The band of the rock of CH3 bonded to Si (mixed with the antisymmetric Si-C stretch of CH3 bonded to Si; the 2nd highest in wavenumber of 3 such; 2 modes per cell) at the reacting site after the step SiMe3Cl → SiMe3* + Cl* on bare Si(100), with buckled dimers (p(2×2)) (1.2 nm² cell) was studied in rev-vdW-DF2 (remark: not checked against measurements; the product may have lower forms), where its IR intensity per cell from the dynamic dipole normal to the surface equals 0.9 km/mol.